DFT results

BaGe3Pd [I4mm], at 2 gigapascals; SCAN; DOS near E_F (about ±0.2 eV): 0.358 states/eV per atom
Ge6S2SeTe3 [Cm]; HSE (remark: doubtful: it relaxed to a cell whose proportions differ from the given one's by over 8%); electron band mass: 0.21 m0
Hf2O6PbSr [Imm2], +2% axial strain along [001] at fixed cross-section; r²SCAN (remark: without LO-TO splitting); maximum zone-center phonon frequency (no LO-TO splitting): 793 1/cm
GaAsSe4 [P-42c]; rVV10; B_0: 18 GPa
triclinic copper tungstate [P-1]; r²SCAN (remark: not the ground state); lowest Γ-point phonon frequency excluding acoustic modes (imaginary reported as negative): 94.04 1/cm
CuH6IrK2 [P-3m1], ε_biax = +0.5% in the (0001) plane; DD-r2SCANH; calculated minimum direct band gap: 4.527 eV
GeLi2Te3 [Imm2]; GGA-PBEsol; volume per atom: 29.4 Å3/atom
Mn2Bi [P4/nmm]; HSE (remark: not the ground state); c13: 35.14 GPa; c33: 98.17 GPa; c44: 13.23 GPa; largest on-site spin moment: 4.541 μ_B; Poisson's ratio (Voigt–Reuss–Hill average): 0.314; polycrystalline longitudinal elastic wave velocity v_l: 3.231 km/s
BaMg2Sb2 [I4/mmm]; GGA-PBEsol; calculated minimum direct band gap: 0.470 eV
WNi4 [I4/m]; r²SCAN; mass per unit volume: 12.24 g/cm3; ⟨d_NN⟩: 2.509 angstrom; unit-cell parameter a: 5.683 angstrom; unit-cell parameter c: 3.515 angstrom; average distance from Ni to its 12 nearest neighbors: 2.523 angstrom; vs measured: a = 5.73, c = 3.553 Å (tetragonal b.c., ordered, X-ray diffraction)
Pt3Zn [I4/mmm]; OFR2; DOS near E_F (about ±0.2 eV): 1.143 states/eV per atom; average electron speed at the Fermi level: 2.589 10⁵ m/s
NaLiIn2Se4 [I-4]; GGA-PBEsol; B_0: 31 GPa